SnPt2O6 (C2/m), +1.5% shear strain between [001] and [010] by r2SCAN+D3(BJ) -> E(ε) − E(0) 0.551 meV atom⁻¹, shear stress 0.964 GPa